Computed values

crystal; system; functional; remark; energy of reaction with all species adsorbed separately [eV]
O-assisted conversion of the EtCp ligand on Mo(110) (EtCp* + O* → cyclo[C(CH2CH2)CHCHCHCH]* + OH*); -; optB88-vdW//rev-vdW-DF2; not checked against measurements; 0.64
the reaction Ru(CH2CHCHCH2)(PhEt)* + O* → Ru(CH2CHCHCH)(PhEt)* + OH* on Ru(0001); PhEt: ethylbenzene; RPBE//rev-vdW-DF2; this method puts whole depositions too far uphill; -0.47